First-principles data

When a Zn atom (bonded to 5 O; 3.63 Å from the defect) at an O vacancy (charge +2; the missing O was bonded to 2 In, 1 Ga and 1 Zn; nearest metals In at 1.9 Å, Zn at 2.0 Å, Ga at 2.4 Å, In at 2.6 Å and Zn at 3.2 Å) in amorphous 1:1:4 indium-gallium-zinc oxide is calculated with r²SCAN (remark: not checked against measurements; a learned potential made the glass; without the cell's charged background, about 0.2 eV higher per unit of positive charge; with the core hole its sign may differ), the initial-state Zn 1s binding-energy shift (relative to its element's mean in the defect-free film) is -0.35 eV and the initial-state Zn 1s binding-energy shift (relative to the same atom without the defect) is -0.34 eV.

When the reaction AsH2C(CH3)3(g) → AsHC(CH3)3* + H* (dissociative adsorption) at neighbouring atoms of two dimers in one row (bare Si and bare Si) on clean (001) surface of silicon with 2×1 periodicity (2.36 nm² cell) is calculated with r2SCAN+rVV10 (remark: the path was followed in a higher electronic state), the zero-point correction to the reaction energy (from the separated reactants to the product) is 0.02 eV.

When the aqueous cleavage of the Si-O bond of Si(OSiH3)F2-OSiH3 (a cluster model of SiO2) by HF2⁻ (3 further explicit waters, etchant at 1 mol/L, an alternative to the lowest path found, associative path) is calculated with DLPNO-CCSD(T)/CBS//B3LYP-D4 plus ωB97M-V/SMD solvation (remark: this method missed its lab check), the Gibbs energy barrier at 25 °C (largest rise from the reactants or any minimum reached first) is 37.7 kJ/mol.

When a C atom (bonded to 3 H and O; one of 3 alike) of gaseous trimethoxoaluminium (Al(OMe)3) (isolated molecule) is calculated with r2SCAN+rVV10, the bond length C-H is 1.09 Å and the bond length C-O is 1.41 Å.